DFT results

According to r²SCAN+U fit to orders, iron oxyfluoride [Cm, monoclinic] (transition: Curie) has a Curie-Weiss temperature by the fit to orders of -1145 K and a magnon bandwidth by the fit to orders of 100 meV.
According to r²SCAN fit to orders, chromium nitride [R-3m, rhombohedral] (transition: Néel) has a Curie-Weiss temperature by the fit to orders of -1793 K.